DFT results

- α-cristobalite SiO₂(101) surface with 4.9 single silanol groups per nm², band of the Si-O stretch of O bonded to Mo and Si (mixed with the Mo-O stretch of O bonded to Mo and Si; rock of CH3 bonded to C; one mode per cell) at the reacting site after the step O-MoCl4* + AlEt3 → O-MoEtCl3* + AlEt2Cl (earlier: MoCl5 binds at O-H and loses Cl as HCl), cell area 1.6 nm²: PBEsol (remark: such values missed their lab check in r2SCAN+rVV10; another conformer than in r2SCAN+rVV10; the product may have lower forms) harmonic wavenumber 938 cm-1